{"compound": "Mg5SeTe4", "space_group": "No. 119", "method": "r2SCAN", "mass per unit volume [g/cm3]": 3.671, "average distance from each atom to its closest neighbor [angstrom]": 2.739, "a [angstrom]": 4.510, "cell length c [angstrom]": 31.62, "mean Se-site bond distance (CN = 4) [angstrom]": 2.625}
{"compound": "GeS", "space_group": "No. 198", "method": "PBEsol", "mass per unit volume [g/cm3]": 4.550, "average distance from each atom to its closest neighbor [angstrom]": 2.627, "a [angstrom]": 5.346, "mean S-site bond distance (CN = 3) [angstrom]": 2.627, "observed": "GeS (amorphous): density = 3.31 g/cm³ (freshly precipitated powder)"}
{"compound": "Lu4PAsBi2", "space_group": "No. 10", "method": "r2SCAN", "mass per unit volume [g/cm3]": 9.952, "average distance from each atom to its closest neighbor [angstrom]": 2.884, "a [angstrom]": 7.149, "unit-cell edge length b [angstrom]": 4.130, "cell length c [angstrom]": 7.315, "conventional-cell β [°]": 109.0}
{"compound": "Cu2TlGaS4", "space_group": "No. 82", "method": "r2SCAN", "mass per unit volume [g/cm3]": 5.396, "average distance from each atom to its closest neighbor [angstrom]": 2.332, "a [angstrom]": 5.458, "cell length c [angstrom]": 10.94, "mean Tl-site bond distance (CN = 4) [angstrom]": 2.566}
{"compound": "SnSi3O8", "space_group": "No. 47", "method": "r2SCAN", "mass per unit volume [g/cm3]": 5.139, "average distance from each atom to its closest neighbor [angstrom]": 1.800, "a [angstrom]": 2.808, "unit-cell edge length b [angstrom]": 6.142, "cell length c [angstrom]": 6.201, "mean Sn-site bond distance (CN = 6) [angstrom]": 1.975}
{"compound": "SrCuSi", "space_group": "No. 194", "method": "r2SCAN", "mass per unit volume [g/cm3]": 4.383, "average distance from each atom to its closest neighbor [angstrom]": 2.682, "a [angstrom]": 4.083, "cell length c [angstrom]": 9.407, "mean Si-site bond distance (CN = 3) [angstrom]": 2.357}
{"compound": "Mg2RuSn", "space_group": "No. 194", "method": "r2SCAN", "mass per unit volume [g/cm3]": 5.774, "average distance from each atom to its closest neighbor [angstrom]": 2.720, "a [angstrom]": 4.544, "cell length c [angstrom]": 8.631, "mean Sn-site bond distance (CN = 3) [angstrom]": 2.624}
{"compound": "Cs2SnCl5I", "space_group": "No. 107", "method": "r2SCAN", "mass per unit volume [g/cm3]": 3.641, "average distance from each atom to its closest neighbor [angstrom]": 2.797, "a [angstrom]": 7.774, "cell length c [angstrom]": 10.40, "mean Sn-site bond distance (CN = 5) [angstrom]": 2.464}